Calculated properties

With r2SCAN+rVV10 on rev-vdW-DF2 geometries, we obtain for an ordered monolayer of the carboxylic acid C13H23F3O2 (R-COOH → RCOO* + H*, R = 12,12,12-trifluorododecyl, H* on a surface anion) on bare wurtzite ZnO(10-10) (remark: this kind of calculation missed its lab check) a packing density with the lowest energy per molecule (out of 2.39, 2.98 and 3.98) of 2.98 molecules/nm².
Calculations on an ordered monolayer of the alcohol C12H26O (R-OH → RO* + ½ H2, R = dodecyl) on clean RuAl(110) surface with optB88-vdW on rev-vdW-DF2 geometries (remark: this kind of calculation missed its lab check; r2SCAN+rVV10's magnetism here may be an artefact) yield a packing density with the lowest energy per molecule (out of 3.19, 3.99 and 5.32) of 3.99 molecules/nm².
With rev-vdW-DF2, we obtain for an ordered monolayer of the carboxylic acid C5H10O2 (R-COOH → RCOO* + ½ H2, R = butyl) on Pt(111) (clean surface) (remark: this kind of calculation missed its lab check) a packing density with the lowest energy per molecule (out of 3.75, 4.28 and 5) of 4.28 molecules/nm².